{"compound": "La4CrIn", "space_group": "F-43m, no. 216", "method": "DFT-PBE", "computed gap between occupied and unoccupied bands at the sampled k-points (may overestimate the band gap, reported as 0 below 0.1 eV) [eV]": 0.00}
{"compound": "CaMnInF7", "space_group": "C2/c, no. 15", "method": "DFT-r2SCAN", "computed gap between occupied and unoccupied bands at the sampled k-points (may overestimate the band gap, reported as 0 below 0.1 eV) [eV]": 2.07}